DFT results

Ca4SeTe3 (Cmmm) by PET-MAD-S 1.6 (machine-learned potential) (remark: without LO-TO splitting) => highest zone-center phonon 241 cm-1
Nb8Ru3Cu5 (P4mm) by MACE-MPA-0 (machine-learned potential) (remark: without LO-TO splitting) => highest zone-center phonon 197 cm-1
LaPd2Al2 (P4/nmm), +1.5% biaxial strain in the (001) plane by r2SCAN (remark: without LO-TO splitting) => highest zone-center phonon 306 cm-1
PdPtSi2 (Pmc2_1) by SevenNet-l3i5 (machine-learned potential) (remark: without LO-TO splitting) => highest zone-center phonon 361 cm-1
Ba2NiZn3Si2 (P3m1) by MACE-MPA-0 (machine-learned potential) (remark: without LO-TO splitting) => highest zone-center phonon 288 cm-1
MnFe7 (I4/mmm) by PET-OMat-S (machine-learned potential) (remark: without LO-TO splitting) => highest zone-center phonon 296 cm-1
Pb3SnS3Se (R3m) by PET-OMAD-S (machine-learned potential) (remark: without LO-TO splitting) => highest zone-center phonon 217 cm-1
Ta2W3Mo2 (R-3m) by PBEsol (remark: without LO-TO splitting) => highest zone-center phonon 247 cm-1
B8AsP3Sb4 (C2) by PET-OMAD-S (machine-learned potential) (remark: without LO-TO splitting) => highest zone-center phonon 731 cm-1
Y3AuIn5 (P-62m) by HSE06 (remark: without LO-TO splitting) => highest zone-center phonon 166 cm-1
NbTa2W5 (Pm) by MACE-MPA-0 (machine-learned potential) (remark: without LO-TO splitting) => highest zone-center phonon 231 cm-1
C2H12F6N6Ti (C2/m), at 4 GPa by rVV10 (remark: without LO-TO splitting) => highest zone-center phonon 3473 cm-1
AuGaTe2 (I-42d) by PBEsol (remark: without LO-TO splitting) => highest zone-center phonon 202 cm-1
Cd4SnS5 (R-3m) by MACE-MPA-0 (machine-learned potential) (remark: without LO-TO splitting) => highest zone-center phonon 249 cm-1
Ba2PbMoO6 (C2/m) by SevenNet-0 (machine-learned potential) (remark: without LO-TO splitting) => highest zone-center phonon 716 cm-1
RbMg4Sb3 (P4/mmm) by AM05 (remark: without LO-TO splitting) => highest zone-center phonon 272 cm-1